When the O-transfer step from adsorbed CO2 to the Ru(10-11) surface, CO2* → CO* + O* is calculated with optB88-vdW//rev-vdW-DF2 (remark: not checked against measurements), the Δ_rE for separately adsorbed species is -1.27 eV.
We ran rev-vdW-DF2 on the elementary step *MoCl5 + *BH2 → *MoCl4 + *BH2Cl on the Mo(110) surface (remark: this method puts whole depositions too far uphill) and found that its Δ_rE for separately adsorbed species is -0.43 eV.